HfV2O7 (space group Pa-3) / r²SCAN+U+rVV10 / ρ 3.76 g/cm³ / ΔE vs. competing phases 3 meV/atom
Sc6ReRu7Sn2 (space group R-3m, no. 166) / r2SCAN meta-GGA / ρ 8.91 g/cm³ / crystal binding energy relative to isolated atoms 5.60 eV atom⁻¹ / D(EF) 0.741 per eV per atom
Mg2Sb2Te5 (space group P-3m1) / r²SCAN+rVV10 / ρ 5.70 g/cm³ / ΔE vs. competing phases 23 meV/atom / crystal binding energy relative to isolated atoms 2.90 eV atom⁻¹
Be2Al3BS8 (space group P-4, no. 81) / r2SCAN meta-GGA / ρ 2.46 g/cm³ / ΔE vs. competing phases 47 meV/atom / crystal binding energy relative to isolated atoms 4.50 eV atom⁻¹
Na5Al(PO4)2F2 (space group P-3, no. 147) / r2SCAN meta-GGA / ρ 2.97 g/cm³ / ΔE vs. competing phases -27 meV/atom / crystal binding energy relative to isolated atoms 4.95 eV atom⁻¹
MgHf3S6 (space group I4_1/amd, no. 141) / r²SCAN+rVV10 / ρ 5.82 g/cm³ / ΔE vs. competing phases 54 meV/atom / crystal binding energy relative to isolated atoms 5.76 eV atom⁻¹ / D(EF) 0.47 per eV per atom
ScFeCo4ZnGa (space group I4_1md, no. 109) / DFT (PBEsol) / ρ 8.27 g/cm³ / ΔE vs. competing phases 34 meV/atom / D(EF) 0.30 per eV per atom
CaPd6CdC (space group F-43m) / r2SCAN meta-GGA / ρ 9.70 g/cm³ / crystal binding energy relative to isolated atoms 4.28 eV atom⁻¹ / D(EF) 0.13 per eV per atom
BaGe2TeSe4 (space group I4_122, no. 98) / r²SCAN+rVV10 / ρ 4.91 g/cm³ / crystal binding energy relative to isolated atoms 3.74 eV atom⁻¹
GaGe2 (space group I4_1/amd, no. 141) / r2SCAN meta-GGA / ρ 5.14 g/cm³ / ΔE vs. competing phases 81 meV/atom / crystal binding energy relative to isolated atoms 3.44 eV atom⁻¹ / D(EF) 0.31 per eV per atom
Ti4SiN2 (space group Cmcm, no. 63) / r2SCAN meta-GGA / ρ 4.86 g/cm³ / ΔE vs. competing phases 49 meV/atom / crystal binding energy relative to isolated atoms 6.14 eV atom⁻¹ / D(EF) 0.51 per eV per atom
CsBaSb (space group P4/nmm, no. 129) / r2SCAN meta-GGA / ρ 4.07 g/cm³ / ΔE vs. competing phases 35 meV/atom / crystal binding energy relative to isolated atoms 2.73 eV atom⁻¹
FeGeO3(OH) (space group Pm, no. 6) / r²SCAN+U / ρ 5.21 g/cm³ / ΔE vs. competing phases 56 meV/atom
C (space group Immm, no. 71) / r²SCAN+rVV10 / ρ 1.95 g/cm³ / ΔE vs. competing phases 426 meV/atom / crystal binding energy relative to isolated atoms 7.28 eV atom⁻¹ [measured: density = 2.25 g/cm³ (3D-polymerized body-centred orthorhombic, phase C, polycrystal, quenched from 13 GPa, 670 K, direct density measurement); C (phase not stated): cohesive energy = 716.67 kJ/mol (sublimation enthalpy at 298 K, not 0 K)]
MgMnF4 (space group Cmmm, no. 65) / r²SCAN+U / ρ 3.57 g/cm³ / ΔE vs. competing phases 13 meV/atom
TiVMnFe5 (space group P4/mmm) / r2SCAN meta-GGA / ρ 7.25 g/cm³ / ΔE vs. competing phases 88 meV/atom / crystal binding energy relative to isolated atoms 4.55 eV atom⁻¹ / D(EF) 0.72 per eV per atom